First-principles data

1. Ni2Pt3Co2 [I4mm, #107]: r2SCAN meta-GGA (remark: doubtful: it includes the strain energy of another functional's geometry) heat of formation -0.07 eV per atom